HSE06 ΔSCF on r2SCAN geometries run on InGaZnO4 [P2/m], vacant O site, Ga and Zn ordered in rows, charge 0, on the O site with 2 Ga at 1.88 to 2.15 Å and 2 Zn at 1.97 Å, atom: O with 2 Ga at 1.86 to 1.92 Å and 2 Zn at 2.01 to 2.28 Å, 2.6 Å from the defect (remark: such values missed their lab check) finished: ΔEB(O 1s) relative to the same site in the perfect lattice = 0.24 eV, ΔEB(O 1s) relative to the perfect-crystal O site average = 0.52 eV
r2SCAN ΔSCF run on rutile SnO2 [P4_2/mnm], pair made of Zn incorporated on the Sn sublattice and Ta incorporated on the Sn sublattice, charge -1, atom: O with 1 Ta at 1.88 Å, 1 Sn at 2.04 Å and 1 Zn at 2.30 Å, 1.9 Å from the defect (remark: such values missed their lab check) finished: O 1s core-level shift (CLS) referenced to the ideal bulk crystal = -0.54 eV, initial-state component of the oxygen 1s XPS chemical shift, referenced to the defect-free host = -0.39 eV, final-state term of the O 1s CLS (referenced to the defect-free bulk) = -0.15 eV
HSE06 ΔSCF on r2SCAN geometries run on amorphous In-Zn oxide (In:Zn = 1:3), random atom, defect-free (remark: not checked against measurements; a learned potential made the glass) finished: mean O 1s binding energy of 32 sites minus that of all O atoms in the defect-free film = 0.02 eV, ΔBE(O 1s) relative to the O mean in the defect-free film (min of 32 sites) = -0.66 eV, Eb(O 1s, highest of 32 sites) − Eb(O 1s, defect-free film mean) = 0.62 eV, 1σ spread of the O 1s core-level binding-energy shift over 32 sites = 0.30 eV, average O 1s BE shift for the 6 sites with 2 In and 2 Zn nearest neighbors (vs. the O mean in the defect-free film) = 0.06 eV, average O 1s BE shift for the 3 sites with 3 In and 1 Zn nearest neighbors (vs. the O mean in the defect-free film) = 0.08 eV
PBEsol ΔSCF on r2SCAN+rVV10 geometries run on bare Si(100), with buckled dimers (p(2×2)), O atom (bonded to C; 4.2 Å above the adsorbate-free surface's top heavy atom; one of 3 alike) of intact adsorbed Mo(CO)6, coverage 0.85 per nm² (remark: not checked against measurements; at best metastable, as a reacted form is lower; less sure, as electrons probably drifted into a level that the hole pulls down) finished: core-level O 1s binding-energy shift (relative to O bonded to C in gaseous hexacarbonylmolybdenum) = -1.25 eV
HSE06 ΔSCF run on a-Al2O3-coated a-SiO2, O atom (bonded to 2 Al at 1.73 to 1.74 Å with an angle of 104°; 5.4 Å into the amorphous Al2O3 from the interface) in a stack (remark: atoms' shifts narrowly missed their lab check; one small model of the interface) finished: O 1s XPS peak shift towards higher binding energy from the average position inside the amorphous Al2O3 = -1.07 eV
r2SCAN ΔSCF run on amorphous In-Ga oxide (In:Ga = 1:5), O atom (neighbours Ga at 1.84 Å (which has 4 O), Ga at 1.85 Å (5 O), Ga at 1.95 Å (5 O)), defect-free, quenched sample 2 (remark: not checked against measurements; a learned potential made the glass) finished: O 1s XPS binding energy shift vs. the mean over O atoms in the defect-free film = 0.41 eV
PBEsol ΔSCF on r2SCAN+rVV10 geometries run on bare W(110) surface, O atom (in C5MoO5; bonded to C, and to 2 W of the surface) of the adsorbed product of the step Mo(CO)6 → Mo(CO)5* + CO*, areal coverage of 0.88 per square nanometer (remark: not checked against measurements; the product may have lower forms) finished: O 1s binding energy plus the adsorbate-free surface's work function, minus the 1s binding energy of O bonded to C in gaseous hexacarbonylmolybdenum = -3.24 eV
PBEsol ΔSCF on HSE06 geometries run on a-ZrO2-coated a-Al2O3, O atom (bonded to 4 Al at 1.80 to 2.04 Å; 4.4 Å from the defect's centre; 4.1 Å into the amorphous Al2O3 from the interface) at an O vacancy (charge +2; 3.1 Å into the amorphous Al2O3 from the interface) in a stack (remark: atoms' shifts narrowly missed their lab check; one small model of the interface; includes a wider rearrangement of the stack; atoms move off their sites; the defect has rebonded away from its first site; not converged with the cell's size) finished: O 1s chemical shift relative to the same atom in the absence of the defect = 1.04 eV, O 1s initial-state shift referenced to the same atom without the defect = 1.22 eV